crystal, symmetry, case, theory, remark, result
luzonite Ga₃AlAs₄, No. 215, "Ag in an interstitial position (Agᵢ), an ordered alloy", HSE06 hybrid DFT, the guest may have taken a host atom's site, "shortest Ag–As separation, defect charge -1 2.43 Å"
cubic BAs, No. 216, Ag substitutional on B (Ag_{B}), DD-RSH-CAM, -, "shortest Ag–As separation, defect charge -2 2.31 Å; displacement of Ag from the lattice site in charge state -2 0.06 Å"